Crystal, Case, Theory, Remark, "log k (base 10, k in s⁻¹) for the surface reaction from the adsorbed state at 250 °C"
"methylated amorphous SiO2 as a model for SiOCH, with 2.8 Si–CH3 nm⁻² and 1.4 OH nm⁻²", "reaction O-H* + Ru(EtCp)2 → O-Ru(EtCp)* + EtCpH (Ru(EtCp)2 = bis(ethylcyclopentadienyl)ruthenium) at a full inhibitor layer of butyltrihydroxysilane (bound by Si(nBu)(OH)3 → SiC4H11O3* + H*; 2.8 per nm²), 1.45 nm² surface unit cell, gas-phase pressure of 10 Pa", transition-state theory on rev-vdW-DF2//r²SCAN+rVV10, not checked against measurements; a higher saddle may lie on the way; a lower path may exist; one patch of a glass that a learned potential made; the slab may have a lower form; with estimated vibrations, -27.2